Task: estimate the PBE result for YAlN2 (space group P3m1).
Answer: electron effective mass 0.32 electron masses

Q: What does r2SCAN give for wurtzite beryllium sulphide?
A: The electron effective mass is 0.42 electron masses.